1. SnSiGe2 [P-4m2], P substituting for Ge (next to 4 Si), 1 in 16: PET-OMat-S (machine-learned potential) substitutional energy 0.2 eV
2. AuBe₁₂ [I4/mmm], Cd_Au center, 1 out of 4: HSE06 substitutional energy 1.4 eV
3. Ni₃CoGeSi₃ [R3], Al_Ge center, 1 out of 4: PET-MAD-S 1.6 (machine-learned potential) substitutional energy -1.7 eV
4. Y2H2ClI3 [P3m1], Br substituting for Cl, 1 in 4: HSE06+D3(BJ) substitutional energy 0.3 eV
5. VBa₂N₃ [Cmce], As_N center (site 2 of 3), 1 out of 12: MS2 (remark: doubtful: it includes the strain energy of another functional's geometry) substitutional energy 1.0 eV
6. Al₄Ni₂NbTa [Cm], W_Ta center, 1 out of 4: r2SCAN+SOC (remark: doubtful: it includes the strain energy of another functional's geometry) substitutional energy 0.4 eV
7. Cd₄SSe₂Te [I4̄2m], I_Se center, 1 out of 8: MACE-MPA-0+D3(BJ) (machine-learned potential) substitutional energy 0.3 eV
8. Nb2AlC MAX phase [P63/mmc], Li substituting for Al, 1 in 8: PET-OMat-S (machine-learned potential) substitutional energy 1.5 eV
9. Au₂Pd₃Cr [P2/m], Pt_Pd center (next to 6 Au, 2 Cr and 4 Pd), 1 out of 12: vdW-DF2 (remark: doubtful: it includes the strain energy of another functional's geometry) substitutional energy 0.1 eV
10. Mn2B [I4/mcm], P substituting for B, 1 in 8: r2SCAN substitutional energy 0.7 eV
11. Zr₃Fe₂Si₄ [C2/m], Ti_Zr center (13-fold site), 1 out of 9: MACE-MPA-0 (machine-learned potential) substitutional energy 0.3 eV
12. CuPd₂ [I4/mmm], Ag_Cu center, 1 out of 9: PET-OMat-S (machine-learned potential) substitutional energy 0.4 eV
13. Ba5Nb4O15 [P-3m1], Re substituting for Nb (6-fold site), 1 in 4: r2SCAN (remark: doubtful) substitutional energy 5.0 eV
14. rhombohedral Bi2Se3 [R-3m], Lu substituting for Bi, 1 in 14: SevenNet-0+D3(BJ) (machine-learned potential) substitutional energy -3.4 eV
15. Ti₃La₄O₁₂ [R3̄], S_O center (4-fold site), 1 out of 24: LDA (remark: doubtful: it includes the strain energy of another functional's geometry) substitutional energy 4.2 eV
16. tantalum disilicide [P3₁12], Ge_Ta center, 1 out of 9: PET-MAD-S 1.6 (machine-learned potential) substitutional energy 4.6 eV
17. TaNb [Fd-3m], Ti substituting for Nb, 1 in 16: r2SCAN+SOC substitutional energy 0.1 eV
18. Ni₁₂Zr₂Si₇ [P3̄], Ga_Si center (6-fold site), 1 out of 14: PBEsol substitutional energy 0.4 eV
19. NiSiP₂ [P3m1], Sb_Si center, 1 out of 9: r2SCAN substitutional energy 1.4 eV
20. AgRuSc₂C [P4/mmm], Si_C center, 1 out of 6: r2SCAN substitutional energy 3.0 eV
21. Mg₂SeTe [P4/mmm], Sb_Te center, 1 out of 8: SCAN (remark: doubtful: it includes the strain energy of another functional's geometry) substitutional energy 2.3 eV
22. B20 AlPd, Ge_Al center, 1 out of 16: AM05 (remark: doubtful: it includes the strain energy of another functional's geometry) substitutional energy 0.7 eV
23. Cu2CdGeS3Te [Cm], P substituting for S (site 1 of 2), 1 in 12: LDA (remark: doubtful: it includes the strain energy of another functional's geometry) substitutional energy 1.3 eV
24. GaCu₂Ti [Fm3̄m], Zn_Cu center, 1 out of 16: LDA (remark: doubtful: it includes the strain energy of another functional's geometry) substitutional energy 0.4 eV